{"formula": "Fe2TiV3(PO4)6", "sg": "P1", "xc": "r²SCAN+U", "C45 [GPa]": -5.6, "C46 [GPa]": -3.9, "C56 [GPa]": 2.8}